First-principles data

1. bare Mo(110) vs. amorphous Si₃N₄ (4.3 nm⁻² NH₂, 4.3 nm⁻² NH), initial uptake of MoO2Cl2 after the inhibitor pivalic acid (100 Pa; a full layer wherever it stays), precursor at 10 Pa: transition-state theory on optB88-vdW//r2SCAN+rVV10 (no better than guessing on published processes) (remark: r2SCAN+rVV10 missed its lab check on sticking probabilities; first steps on ideal surfaces, not a film's selectivity; one patch of a glass that a learned potential made; the limits are for a further step that takes 1 s or no time; the slab has a lower form; this approach missed its lab check on selectivity; uptake on Si3N4 may be too low) lower limit of log10 of the uptake rate on Mo(110) over that on Si3N4 (250 °C) 18.7, upper limit of log10 of the uptake rate on Mo(110) over that on Si3N4 (250 °C) 34.9